Computed values

Task: estimate the DD-PBE0 on HSE06 geometries result for a substitutional Ti impurity at the Si site in 4H-silicon carbide (4H polytype, charge -1, spin 1/2, on the quasi-cubic site of Si, about C1 symmetry, nucleus: C with 3 Si at 1.84 to 1.85 Å and 1 Ti at 2.12 Å, 2.12 Å from the atom with the most spin) (remark: not fully relaxed; sensitive to the k-mesh).
Answer: isotropic ¹³C hyperfine coupling a -13.6 MHz, axial ¹³C hyperfine coupling b (A∥ = a + 2b) -0.81 MHz and net spin on the atom (in its Voronoi cell) 0.019 electrons